Au(110)/monolayer ZrS$_2$ junction by r2SCAN+rVV10 → change of vacuum level on adding the sheet 0.232 eV
monolayer WSSe (Se side down) on Ag(100) by r2SCAN+rVV10 → change of vacuum level on adding the sheet 0.516 eV
AuAl$_2$(111)/monolayer MoTe$_2$ junction by r2SCAN+rVV10 → change of vacuum level on adding the sheet -0.107 eV
Ir(110)/monolayer GaSe junction by r2SCAN+rVV10 → change of vacuum level on adding the sheet -0.674 eV
W(111)/monolayer SnO junction by r2SCAN+rVV10 (remark: the sheet didn't stay whole) → change of vacuum level on adding the sheet -0.308 eV
Sn(100)/monolayer arsenene junction by r2SCAN+rVV10 → change of vacuum level on adding the sheet 0.125 eV
IrTe$_2$/monolayer h-BN junction by r2SCAN+rVV10 → change of vacuum level on adding the sheet -0.216 eV
monolayer BiOI on TaSe2 by r2SCAN+rVV10 → change of vacuum level on adding the sheet -0.096 eV
Cu(110)/monolayer MoSe$_2$ junction by r2SCAN+rVV10 → change of vacuum level on adding the sheet -0.093 eV
monolayer PtSe2 on Pd(110) by r2SCAN+rVV10 → change of vacuum level on adding the sheet 0.168 eV
Tl(0001)/monolayer ZrSe$_3$ junction by r2SCAN+rVV10 (remark: the sheet didn't stay whole) → change of vacuum level on adding the sheet 1.482 eV
Al(111)/monolayer GaTe junction by r2SCAN+rVV10 → change of vacuum level on adding the sheet -0.077 eV
monolayer SnSe on Rh(110) by r2SCAN+rVV10 (remark: the sheet didn't stay whole) → change of vacuum level on adding the sheet -0.167 eV